Calculated properties

Q: What does DFT (PBEsol) give for TaCo in Pm-3m, cubic (remark: not the ground state)?
A: The density is 14.22 g/cm³, the mean distance to the nearest neighbour is 2.630 Å, the lattice constant a is 3.037 Å and the mean distance from Ta to its 8 nearest neighbours is 2.630 Å.

Q: What does DFT (PBEsol) give for InSn in P4/mmm, tetragonal (3:3 superlattice)?
A: The density is 7.438 g/cm³, the mean distance to the nearest neighbour is 3.242 Å, the lattice constant a is 3.916 Å, the lattice constant c is 10.20 Å, the mean distance from Sn to its 10 nearest neighbours is 3.270 Å and the mean distance from In to its 10 nearest neighbours is 3.289 Å.

Q: What does DFT (PBEsol) give for Cs2SnGeCl2Br4 in Cm, monoclinic (1:1 superlattice)?
A: The density is 4.048 g/cm³, the mean distance to the nearest neighbour is 2.869 Å, the lattice constant a is 8.056 Å, the lattice constant b is 7.998 Å, the lattice constant c is 10.79 Å and the β of the conventional cell is 90.28 °.

Task: estimate the DFT (r2SCAN) result for Ti8VMo in P4/n, tetragonal (2:2 superlattice).
Answer: density 5.270 g/cm³, mean distance to the nearest neighbour 2.647 Å, lattice constant a 7.185 Å, lattice constant c 6.467 Å, mean distance from Mo to its 8 nearest neighbours 2.643 Å and mean distance from V to its 8 nearest neighbours 2.681 Å

Task: estimate the DFT (r2SCAN) result for Mo2AsP in Pmm2 (1 + 1 superlattice).
Answer: density 8.078 g/cm³, mean distance to the nearest neighbour 2.474 Å, lattice constant a 3.249 Å, lattice constant b 3.283 Å, lattice constant c 5.741 Å and mean distance from P to its 6 nearest neighbours 2.461 Å

Q: What does DFT (PBEsol) give for LaFeC2 in Cc, monoclinic?
A: The density is 6.856 g/cm³, the mean distance to the nearest neighbour is 1.860 Å, the lattice constant a is 5.428 Å, the lattice constant b is 5.420 Å, the lattice constant c is 7.368 Å and the β of the conventional cell is 102.1 °.

Q: What does DFT (r2SCAN) give for RuInSn in P4/mbm, tetragonal (1:1 superlattice)?
A: The density is 9.120 g/cm³, the mean distance to the nearest neighbour is 2.760 Å, the lattice constant a is 6.402 Å, the lattice constant c is 5.946 Å, the mean distance from Sn to its 15 nearest neighbours is 3.311 Å and the mean distance from In to its 15 nearest neighbours is 3.330 Å.

Task: estimate the DFT (PBEsol) result for HgGeSe in Pmmn (remark: doubtful).
Answer: density 7.954 g/cm³ and lattice constant c 7.142 Å

Q: What does DFT (r2SCAN) give for In2SeS in P4/nmm, tetragonal (2:2 superlattice)?
A: The density is 5.941 g/cm³, the mean distance to the nearest neighbour is 2.792 Å, the lattice constant a is 4.091 Å, the lattice constant c is 11.38 Å, the mean distance from Se to its 6 nearest neighbours is 2.905 Å and the mean distance from S to its 6 nearest neighbours is 2.850 Å.

Task: estimate the DFT (r2SCAN) result for Ta2AsP in Cm, monoclinic.
Answer: density 11.72 g/cm³, mean distance to the nearest neighbour 2.546 Å, lattice constant a 12.05 Å, lattice constant b 3.378 Å, lattice constant c 6.781 Å and β of the conventional cell 106.2 °

Q: What does hybrid DFT (HSE06) give for RbCsKCu3P2 in R-3m, rhombohedral (2:2 superlattice)?
A: The density is 3.947 g/cm³, the mean distance to the nearest neighbour is 2.748 Å, the lattice constant a is 6.056 Å, the lattice constant c is 40.54 Å, the mean distance from K to its 14 nearest neighbours is 3.600 Å and the mean distance from Cs to its 14 nearest neighbours is 3.621 Å.

Q: What does hybrid DFT (HSE06) give for HgCdS2 in Cm, monoclinic?
A: The density is 6.066 g/cm³, the mean distance to the nearest neighbour is 2.555 Å, the lattice constant a is 13.87 Å, the lattice constant b is 4.182 Å, the lattice constant c is 7.231 Å and the β of the conventional cell is 100.0 °.

Task: estimate the DFT (r2SCAN) result for AlGaN2 in R3m, rhombohedral (2:2 superlattice).
Answer: density 4.741 g/cm³, mean distance to the nearest neighbour 1.907 Å, lattice constant a 3.137 Å, lattice constant c 30.75 Å, mean distance from Ga to its 4 nearest neighbours 1.939 Å and mean distance from Al to its 4 nearest neighbours 1.904 Å

Task: estimate the DFT (r2SCAN) result for CdNiSn2N4 in I-4, tetragonal (1:1 superlattice).
Answer: density 6.707 g/cm³, mean distance to the nearest neighbour 2.060 Å, lattice constant a 4.915 Å, lattice constant c 9.524 Å, mean distance from Ni to its 4 nearest neighbours 2.009 Å and mean distance from Cd to its 4 nearest neighbours 2.260 Å

Task: estimate the DFT (r2SCAN) result for LaPdGe2 in Cmcm, orthorhombic.
Answer: density 7.673 g/cm³, mean distance to the nearest neighbour 2.697 Å, lattice constant a 4.407 Å, lattice constant b 17.43 Å, lattice constant c 4.401 Å and mean distance from Pd to its 5 nearest neighbours 2.519 Å

Task: estimate the DFT (r2SCAN) result for TaNbAu6Zn4 in P4/mmm, tetragonal (1:1 superlattice).
Answer: density 14.61 g/cm³, mean distance to the nearest neighbour 2.776 Å, lattice constant a 2.959 Å, lattice constant c 22.30 Å, mean distance from Nb to its 12 nearest neighbours 2.912 Å and mean distance from Ta to its 12 nearest neighbours 2.903 Å